V_O with NH added, near the amorphous HfO2/amorphous InGaZn4O7 interface (within non-crystalline HfO2, 0.2 Å from interface no. 1) was studied in HISS (remark: one site in one model; the glass itself may hold the carrier; the passivant doesn't stay bonded at the defect; includes a wider rearrangement of the stack; the same calculation in HSE06 missed its lab check), where its +3/0 trap level above the valence band edge of amorphous InGaZn4O7 equals 2.50 eV. V_O with added N near the a-Al2O3/a-InGaZn4O7 interface (within non-crystalline InGaZn4O7, 0.2 Å from interface no. 2) was studied in HISS (remark: one site in one model; a metastable level in HSE06; the glass itself may hold the carrier; includes a wider rearrangement of the stack; the same calculation in HSE06 missed its lab check), where its +3/+2 trap level above the valence band edge of amorphous InGaZn4O7 equals 2.55 eV.